First-principles data

Crystal; Symmetry; System; Theory; Volume per atom [A^3/atom]
AlBAs₂; P3̄m1; -; DFT-LDA; 17.6
Sn₇ZnO₈; Cm; +2% strain applied along the [100] axis; rev-vdW-DF2; 17.3